DFT results

According to r2SCAN+rVV10, CsSrTmBr6 (cesium strontium thulium bromide) (No. 149) has a valence-band separation Ev1 − Ev2 of 0.00 eV. According to r2SCAN+rVV10, C24H20Cl2O2 (No. 2) has a valence-band separation Ev1 − Ev2 of 0.12 eV. According to r²SCAN, CdCo2Se4 (cadmium cobalt selenide) (No. 227) has a valence-band separation Ev1 − Ev2 of 0.00 eV. According to r²SCAN, Na3Sc2SbS6 (No. 12) has a valence-band separation Ev1 − Ev2 of 0.86 eV. According to r²SCAN, SrCaMo2O8 (strontium calcium molybdenum oxide) (No. 119) has a valence-band separation Ev1 − Ev2 of 0.00 eV. According to r²SCAN, Ca4N2HBr (No. 166) has a valence-band separation Ev1 − Ev2 of 0.00 eV. According to r2SCAN+rVV10, RbSi3As3 (No. 55) has a valence-band separation Ev1 − Ev2 of 0.00 eV. At the r2SCAN+rVV10 level, C12H30N2O7 (No. 146) shows a valence-band separation Ev1 − Ev2 of 0.69 eV. According to r²SCAN, HoErO2S (No. 156) has a valence-band separation Ev1 − Ev2 of 0.00 eV. According to r²SCAN, Föppl-structure Li2O2 has a valence-band separation Ev1 − Ev2 of 0.00 eV. According to r²SCAN, Rb2PbHgO4 (rubidium lead mercury oxide) (No. 5) has a valence-band separation Ev1 − Ev2 of 0.38 eV. According to r²SCAN, Cs5Au4Br (Immm) has a valence-band separation Ev1 − Ev2 of 0.04 eV. According to r2SCAN+rVV10, RaSn3S4 (radium tin sulfide) (No. 6) has a valence-band separation Ev1 − Ev2 of 0.43 eV. According to r²SCAN, Ra2CaSeO6 (No. 225) has a valence-band separation Ev1 − Ev2 of 0.00 eV. According to r2SCAN+rVV10, Ba2ZnCl6 (barium zinc chloride) (No. 14) has a valence-band separation Ev1 − Ev2 of 0.00 eV. At the r2SCAN+rVV10 level, La3InS6 (lanthanum indium sulfide) (No. 36) shows a valence-band separation Ev1 − Ev2 of 0.00 eV. According to r²SCAN, Ba3Ca3Cr2N8 (barium calcium chromium nitride) (No. 19) has a valence-band separation Ev1 − Ev2 of 0.00 eV. According to r²SCAN, AgGaCr2O8·2H2O (No. 2) has a valence-band separation Ev1 − Ev2 of 0.68 eV. At the r2SCAN+rVV10 level, Cs4SnGe3Br12 (No. 229) shows a valence-band separation Ev1 − Ev2 of 1.95 eV. According to r2SCAN+rVV10, Ba6P3Br2Cl (P-3m1) has a valence-band separation Ev1 − Ev2 of 0.00 eV. At the r2SCAN+rVV10 level, Cs4CdSb2Cl12 (R-3m) shows a valence-band separation Ev1 − Ev2 of 0.16 eV. At the r2SCAN+rVV10 level, CsRb2ScCl6 (cesium rubidium scandium chloride) (No. 14) shows a valence-band separation Ev1 − Ev2 of 0.00 eV. According to r2SCAN+rVV10, C22H16Cd2N6O8 (No. 2) has a valence-band separation Ev1 − Ev2 of 0.75 eV. According to r²SCAN, BaCaZrSnO6 (No. 216) has a valence-band separation Ev1 − Ev2 of 0.00 eV.